Simulation summary

* Al4Ni16Nb3Ta (P-43m): PET-OMat-S (machine-learned potential) (remark: doubtful: the cell and its end members may not have kept one structure) ΔH_mix relative to NbNi4Al (F-43m) and TaNi4Al (F-43m) -0.187 meV per atom